{"formula": "(0001)-oriented AgPd3 surface", "sg": "P63/mmc", "case": "6.9 Å film", "xc": "SOGGA", "density of states within about 0.2 eV of the Fermi level [states/eV per atom]": 1.418}
{"formula": "Mo4Ta3", "sg": "R-3m", "xc": "DFT-PBEsol", "density of states within about 0.2 eV of the Fermi level [states/eV per atom]": 0.472}
{"formula": "(010)-oriented La6S2SeTe3 surface", "sg": "C2/m", "case": "6.4 Å film", "xc": "vdW-DF", "density of states within about 0.2 eV of the Fermi level [states/eV per atom]": 0.679}
{"formula": "(11-20)-oriented Ba2Rh2Zn surface", "sg": "R-3m", "case": "4.4 Å film", "xc": "DFT (LDA)", "density of states within about 0.2 eV of the Fermi level [states/eV per atom]": 0.433}
{"formula": "Ta2CrSe6", "sg": "C2/m", "case": "sheet, 1 layer", "xc": "rVV10", "density of states within about 0.2 eV of the Fermi level [states/eV per atom]": 0.358, "spin polarisation near the Fermi level [%]": -39.20, "largest spin moment on one atom [μB]": 2.532}
{"formula": "Cd4S3Se", "sg": "C2/m", "xc": "DFT (LDA)", "density of states within about 0.2 eV of the Fermi level [states/eV per atom]": 0.229}
{"formula": "FePt6V2", "sg": "P-62m", "xc": "DFT (LDA)", "remark": "not the ground state", "density of states within about 0.2 eV of the Fermi level [states/eV per atom]": 0.806, "spin polarisation near the Fermi level [%]": -1.61, "largest spin moment on one atom [μB]": 2.841}
{"formula": "Nb6Mo5Pt", "sg": "Immm", "case": "(001) surface, 13.5 Å film", "xc": "DFT-r2SCAN", "density of states within about 0.2 eV of the Fermi level [states/eV per atom]": 0.745}
{"formula": "Ru2Co2NiSi10", "case": "(110) film, about 9 Å thick (on the ordered crystal's own axes), with V for the outermost Co", "xc": "DFT-r2SCAN", "density of states within about 0.2 eV of the Fermi level [states/eV per atom]": 0.363, "spin polarisation near the Fermi level [%]": 0.29, "largest spin moment on one atom [μB]": 1.881}
{"formula": "Rh2In5", "sg": "C2/m", "case": "(001) surface, 14.3 Å film", "xc": "DFT-r2SCAN", "density of states within about 0.2 eV of the Fermi level [states/eV per atom]": 0.438}
{"formula": "(010)-oriented HfS6Zr3 surface", "sg": "C2/m", "case": "16.0 Å film", "xc": "DFT-HSE06", "density of states within about 0.2 eV of the Fermi level [states/eV per atom]": 0.307}
{"formula": "FeNb8", "sg": "Fmmm", "xc": "HSEsol", "density of states within about 0.2 eV of the Fermi level [states/eV per atom]": 0.818}